Task: estimate the LAK result for CoPt3Al6 [P3m1].
Answer: density of states within about 0.2 eV of the Fermi energy 0.304 states/eV per atom

Q: What does DFT (PBEsol) give for NbSSe [P-6m2]?
A: The density of states within about 0.2 eV of the Fermi energy is 0.895 states/eV per atom.

Task: estimate the DFT (PBE) result for BaAl2SnO6 [P4/mmm].
Answer: density of states within about 0.2 eV of the Fermi energy 0.238 states/eV per atom

Q: What does DFT (r2SCAN) give for W4MoC5 [Cm]?
A: The density of states within about 0.2 eV of the Fermi energy is 0.148 states/eV per atom.

Task: estimate the rev-vdW-DF2 result for Hf3Zr2N5 [Immm] (-4.5% uniaxial strain along [010]).
Answer: density of states within about 0.2 eV of the Fermi energy 0.293 states/eV per atom

Q: What does DFT (PBEsol) give for WC-type niobium nitride (+1% [0001] uniaxial strain)?
A: The density of states within about 0.2 eV of the Fermi energy is 0.112 states/eV per atom, the energy relative to the unstrained structure is 2.312 meV atom⁻¹ and the uniaxial stress (+ tensile, − compressive) is 7.413 GPa.

Q: What does DFT (PBE) give for TaVSe5 [Pm] (pressurized to 4 GPa)?
A: The density of states within about 0.2 eV of the Fermi energy is 0.594 states/eV per atom, the spin polarization near the Fermi level is 23.36 % and the largest on-site spin moment is 0.567 μ_B.

Q: What does DFT (PBEsol) give for TaMnB4 [R3m] ((0001) biaxial strain, ε = +1%)?
A: The density of states within about 0.2 eV of the Fermi energy is 0.403 states/eV per atom, the spin polarization near the Fermi level is 13.82 %, the largest on-site spin moment is 1.343 μ_B, the energy relative to the unstrained structure is 2.653 meV atom⁻¹ and the average of the two in-plane principal stresses (tension taken as positive) is 5.560 GPa.

Task: estimate the vdW-DF-cx result for a sheet of WZrS4 (on the lattice of WMoS4).
Answer: density of states within about 0.2 eV of the Fermi energy 0.461 states/eV per atom

Task: estimate the DFT (r2SCAN) result for a two-dimensional (2D) nanosheet of vanadium disulfide (VS2) (remark: doubtful).
Answer: density of states within about 0.2 eV of the Fermi energy 0.324 states/eV per atom and largest on-site spin moment 0.812 μ_B

Q: What does RPBE give for Y2Ru3Ni [R-3m] ((11-20) biaxial strain, ε = +2%)?
A: The density of states within about 0.2 eV of the Fermi energy is 0.766 states/eV per atom.

Q: What does DFT (PBEsol) give for TiCo [P-6m2]?
A: The density of states within about 0.2 eV of the Fermi energy is 1.358 states/eV per atom and the ⟨vF⟩ is 2.236 10⁵ m/s.